We ran r2SCAN on Ba2Cu2ThS5 (C2/m) and found that its formation energy is -1.81 eV per atom.
We ran r2SCAN on cadmium orthoborate (Pnnm) (remark: without LO-TO splitting) and found that its highest zone-center phonon frequency is 1252 cm⁻¹.
When holes in CdZn4Te5 (P3m1) is calculated with HSE06 + SOC, the highest power factor over relaxation time (300 K) is 1.9 ×10¹⁰ W/(m K² s), the highest power factor over relaxation time (600 K) is 6.3 ×10¹⁰ W/(m K² s) and the highest power factor over relaxation time (900 K) is 13 ×10¹⁰ W/(m K² s).
We ran HSE06 + SOC on negative charge carriers (e⁻) in SrIr2Ge2 (I4/mmm) and found that its Seebeck coefficient at 600 K (doping 1e+18 per cm³) is -1 μV/K, its Seebeck coefficient at 600 K (doping 1e+19 per cm³) is -1 μV/K, its Seebeck coefficient at 600 K (doping 1e+20 per cm³) is -1 μV/K and its Seebeck coefficient at 600 K (doping 1e+21 per cm³) is -1 μV/K.